Calculated properties

Crystal	Case	Method	Remark	Length of the hop over the barrier [Å]	Largest net move of an atom of the glass in the hop over the barrier [Å]	Barrier of that single hop from its shallower side (at coarser settings) [eV]	Barrier of that single hop from its deeper side (at coarser settings) [eV]
phosphosilicate glass (PSG) with P:Si = 1:8 (Si32P4O74 model)	one NO molecule, at one cell's bottleneck, in a ring of 6 Si, 2 P and 8 O atoms, centred 1.5 Å from the nearest atom of the undisturbed glass, closest contact N to O 2.16 Å	r²SCAN+rVV10	the glass is a bond-switching model; the search can miss sites where the gas takes an electron or reacts	1.6	1.1	0.08	0.16